Computed values

BaMg₄GeSb₂ (R3̄m) was studied in DFT-HSE06, where its calculated band gap E_g equals 0.84 eV.